Simulation summary

compound  space group  theory  result
tetragonal Ir2ThSi2  I4/mmm  GGA-PBEsol  net magnetic moment μ 0.00 μB per atom
rhombohedral Fe2Ca3Ba2H13  R3m  r²SCAN  calculated bandgap energy 0.00 eV
tetragonal CrMnCs2Cl6  I4/mmm  r²SCAN+U+rVV10  net magnetic moment μ 0.00 μB per atom
hexagonal Ni4CeB  P6/mmm  r²SCAN  calculated bandgap energy 0.00 eV